| Formula | Symmetry | System | Method | Result | experimental value |
|---|---|---|---|---|---|
| FeNi3GaAl3 | P4mm | - | PET-OMat-S (machine-learned potential) | lowest Γ-point phonon frequency excluding acoustic modes (imaginary reported as negative) 107.9 cm⁻¹ | - |
| rhombohedral ThP2C | R-3m, rhombohedral | on the lattice of ThB2C | MACE-MPA-0 (machine-learned potential) | lowest Γ-point phonon frequency excluding acoustic modes (imaginary reported as negative) -467.8 cm⁻¹ | - |
| trigonal MoWS2Se2 | P3m1, trigonal | -1.2% biaxial strain in the (0001) plane | SevenNet-l3i5+D3(BJ) (machine-learned potential) | lowest Γ-point phonon frequency excluding acoustic modes (imaginary reported as negative) 17.97 cm⁻¹ | - |
| orthorhombic Al3GaAs4 | Amm2, orthorhombic | +2.4% biaxial strain in the (100) plane, other dimensions held | GFN1-xTB (tight binding) | lowest Γ-point phonon frequency excluding acoustic modes (imaginary reported as negative) 46.43 cm⁻¹ | - |
| cubic VMnSr2O6 | Fm-3m, cubic | - | CHGNet 0.3.0 (machine-learned potential) | lowest Γ-point phonon frequency excluding acoustic modes (imaginary reported as negative) -121.7 cm⁻¹ | - |
| rhombohedral Pd5SiSn | R3m, rhombohedral | - | PET-MAD-S 1.6 (machine-learned potential) | lowest Γ-point phonon frequency excluding acoustic modes (imaginary reported as negative) 74.78 cm⁻¹ | - |
| trigonal Se | P3_121, trigonal | +1% biaxial strain in the (0001) plane | rVV10 | lowest Γ-point phonon frequency excluding acoustic modes (imaginary reported as negative) 111.1 cm⁻¹ | - |
| orthorhombic TiHfPb2O6 | Pmm2, orthorhombic | +1% biaxial strain in the (001) plane | PET-MAD-S 1.6 (machine-learned potential) | lowest Γ-point phonon frequency excluding acoustic modes (imaginary reported as negative) -89.04 cm⁻¹ | - |
| orthorhombic GeSiO4 | Pmn2_1, orthorhombic | +4.5% shear strain between [001] and [100] | CHGNet 0.3.0 (machine-learned potential) | lowest Γ-point phonon frequency excluding acoustic modes (imaginary reported as negative) 158.4 cm⁻¹ | - |
| cristobalite-type GeO2 | P4_12_12, tetragonal | +2.4% biaxial strain in the (001) plane | PBEsol | lowest Γ-point phonon frequency excluding acoustic modes (imaginary reported as negative) 67.65 cm⁻¹ | - |
| rock-salt SrSe | Fm-3m | +3% biaxial strain in the (001) plane | PBEsol | lowest Γ-point phonon frequency excluding acoustic modes (imaginary reported as negative) 107.8 cm⁻¹; direction-averaged optical dielectric constant 5.284; orientationally averaged refractive index in the long-wavelength limit 2.299; ne − no 0.015 | unstrained SrSe (Fm-3m): refractive index 2.22 (at 589 nm); unstrained SrSe (rock-salt, Fm-3m): electronic permittivity 4.9 |
| orthorhombic CaH2 | - | -0.8% biaxial strain in the (010) plane | PBE | lowest Γ-point phonon frequency excluding acoustic modes (imaginary reported as negative) 119.7 cm⁻¹; direction-averaged optical dielectric constant 4.472; orientationally averaged refractive index in the long-wavelength limit 2.115 | - |
| trigonal InB5N2Sb4 | P3m1, trigonal | - | MACE-MPA-0 (machine-learned potential) | lowest Γ-point phonon frequency excluding acoustic modes (imaginary reported as negative) -358.9 cm⁻¹ | - |
| trigonal AgKF2 | P-3m1, trigonal | - | PBEsol | lowest Γ-point phonon frequency excluding acoustic modes (imaginary reported as negative) 60.98 cm⁻¹ | - |
| tetragonal AlGa2SbAs2 | I-4m2, tetragonal | - | PET-OMAD-S (machine-learned potential) | lowest Γ-point phonon frequency excluding acoustic modes (imaginary reported as negative) 60.78 cm⁻¹ | - |
| ZnCl2 | - | freestanding sheet | PBEsol | lowest Γ-point phonon frequency excluding acoustic modes (imaginary reported as negative) 125.4 cm⁻¹ | - |
| B2NP | R3m | - | SevenNet-0 (machine-learned potential) | lowest Γ-point phonon frequency excluding acoustic modes (imaginary reported as negative) 264.9 cm⁻¹ | - |
| tetragonal Co2RhTa | P4/mmm, tetragonal | +1.5% biaxial strain in the (100) plane, other dimensions held | PBE | lowest Γ-point phonon frequency excluding acoustic modes (imaginary reported as negative) 119.5 cm⁻¹ | - |
| Al2SbBr | Cm | - | PBE+D3(BJ) | lowest Γ-point phonon frequency excluding acoustic modes (imaginary reported as negative) -73.25 cm⁻¹ | - |
| Mg3Cu5O8 | Pm | - | MACE-MPA-0 (machine-learned potential) | lowest Γ-point phonon frequency excluding acoustic modes (imaginary reported as negative) 69.42 cm⁻¹ | - |
| trigonal NiCo2Fe3 | P-3m1, trigonal | - | EAM (force field) | lowest Γ-point phonon frequency excluding acoustic modes (imaginary reported as negative) 136.5 cm⁻¹ | - |
| trigonal Y2ScLaO6 | P3m1, trigonal | - | SevenNet-l3i5 (machine-learned potential) | lowest Γ-point phonon frequency excluding acoustic modes (imaginary reported as negative) 67.56 cm⁻¹ | - |
| tetragonal InScN2 | P4/mmm, tetragonal | +1% uniaxial strain along [110] | r2SCAN | lowest Γ-point phonon frequency excluding acoustic modes (imaginary reported as negative) 152.6 cm⁻¹ | - |
| tetragonal ZnCdMg2O4 | P4/mmm, tetragonal | -1.5% biaxial strain in the (100) plane, other dimensions held | MACE-MPA-0 (machine-learned potential) | lowest Γ-point phonon frequency excluding acoustic modes (imaginary reported as negative) 103.7 cm⁻¹ | - |